When Mn2 Ni6 O18 Pb1 Te3 (space group P63/m, No. 176) is calculated with r²SCAN+U, the mean Bader charge (Pb) is 1.50 e, the mean Bader charge (Ni) is 1.32 e, the mean Bader charge (Mn) is 1.59 e, the mean Bader charge (Te) is 3.37 e and the mean Bader charge (O) is -1.26 e.